Simulation summary

Ti2Si2TeSe (P4mm) by DFT-LDA => density of states within about 0.2 eV of the Fermi energy 0.208 states/eV per atom
In4N3Sb (P3m1), at the lattice parameters of In4N3As by r2SCAN meta-GGA => density of states within about 0.2 eV of the Fermi energy 0.201 states/eV per atom
Mo4ZrSc (F-43m) by SOGGA => density of states within about 0.2 eV of the Fermi energy 0.722 states/eV per atom
PtTa (R-3m) by SCAN => density of states within about 0.2 eV of the Fermi energy 0.698 states/eV per atom, Fermi-surface average of vF 5.953 10⁵ m/s
WMo2 (P-1) by AM05 => density of states within about 0.2 eV of the Fermi energy 0.572 states/eV per atom
MnCrNb2 (Fm-3m) by DFT-LDA => density of states within about 0.2 eV of the Fermi energy 0.792 states/eV per atom, Fermi-surface average of vF 4.057 10⁵ m/s
MgAuZn2Se4 (I-42m), -1.2% biaxial strain in the (001) plane by r2SCAN meta-GGA => density of states within about 0.2 eV of the Fermi energy 0.554 states/eV per atom, strain energy 0.984 meV per atom, mean biaxial stress (tension positive) -0.629 GPa
SnPtS3Te (P3m1) by PBEsol+SOC => density of states within about 0.2 eV of the Fermi energy 0.282 states/eV per atom
ZnLa3Mg2 (Cmmm) by HSE06 hybrid DFT => density of states within about 0.2 eV of the Fermi energy 0.893 states/eV per atom
Ag3Sc2Mg2 (R-3m) by HSE06 hybrid DFT => density of states within about 0.2 eV of the Fermi energy 0.431 states/eV per atom
PdTa (P4/nmm), +0.8% axial strain in the [100] direction by r2SCAN meta-GGA => density of states within about 0.2 eV of the Fermi energy 0.506 states/eV per atom, Fermi-surface average of vF 4.758 10⁵ m/s, strain energy 0.325 meV per atom, uniaxial stress σ (positive in tension) 0.838 GPa
Ru2Rh (I4/mmm) by DFT-LDA => density of states within about 0.2 eV of the Fermi energy 0.987 states/eV per atom, Fermi-surface average of vF 5.274 10⁵ m/s
Ag2RuSc2 (I4/mmm) by HSE06 hybrid DFT => density of states within about 0.2 eV of the Fermi energy 0.431 states/eV per atom
GaZnPdCa (R3m) by TASK => density of states within about 0.2 eV of the Fermi energy 0.420 states/eV per atom, Fermi-surface average of vF 6.982 10⁵ m/s
W2NbTiN4 (Pmm2) by rSCAN => density of states within about 0.2 eV of the Fermi energy 0.303 states/eV per atom
GaRe5 (Cmmm), (100)-plane biaxial strain: -3% by r2SCAN meta-GGA => density of states within about 0.2 eV of the Fermi energy 0.849 states/eV per atom, strain energy 37.77 meV per atom, mean biaxial stress (tension positive) -14.42 GPa
AlZnAgSc (F-43m) by SCAN => density of states within about 0.2 eV of the Fermi energy 0.279 states/eV per atom, Fermi-surface average of vF 8.638 10⁵ m/s
Nb4C2SnS (P-6m2) by HSE12+SOC => density of states within about 0.2 eV of the Fermi energy 0.277 states/eV per atom
Ni4PdCo (P3m1), +2.4% axial strain along [11-20] at fixed cross-section by DFT-LDA => density of states within about 0.2 eV of the Fermi energy 1.548 states/eV per atom, spin polarisation near the Fermi level -74.50 %, largest on-site spin moment 1.691 Bohr magnetons
TiTaCN (Imm2) by DFT (PBEsol) => density of states within about 0.2 eV of the Fermi energy 0.624 states/eV per atom, Fermi-surface average of vF 2.314 10⁵ m/s, shear modulus (VRH average) 164.1 GPa, E_Hill 413.2 GPa, isotropically averaged Drude plasma energy 3.225 eV, direction-averaged ρλ 13.14 10⁻¹⁶ Ω m²
YSi2 (P6/mmm), +3.6% uniaxial strain along [1-100], other dimensions held by AM05 => density of states within about 0.2 eV of the Fermi energy 0.572 states/eV per atom, Fermi-surface average of vF 6.848 10⁵ m/s
Ti4O2PSe (P-6m2) by HSE06 hybrid DFT => density of states within about 0.2 eV of the Fermi energy 0.449 states/eV per atom
PdNiTi4 (P4/mmm) by mBEEF => density of states within about 0.2 eV of the Fermi energy 0.678 states/eV per atom
GaVTa (Imma), (100)-plane biaxial strain: +0.5% by HSE12s => density of states within about 0.2 eV of the Fermi energy 0.511 states/eV per atom, strain energy 0.942 meV per atom, mean biaxial stress (tension positive) 1.975 GPa